Crystal, Space group, Theory, Volume [Å^3/atom]
monoclinic CoCu, No. 12, GGA-PBEsol, 11